Calculated properties

We ran DFT-PBE on the (10-10) surface of WN in P63mc (10.0 Å film) and found that its work function is 4.83 eV. Experiment gives WN (phase not stated) a work function of 5 eV (capacitor top electrode material).

When a (110)-oriented slab of Li2GaPTe (~10 Å thick, indexed on the ordered crystal's axes, outermost Li replaced by Ag) is calculated with revPBE, the work function is 4.56 eV.